Formula, Symmetry, Method, Formation energy from the elements [eV per atom]
Cu3Ru, #187, PBEsol, 0.2
TaMoSe2Te2, P-6m2, rev-vdW-DF2, -0.5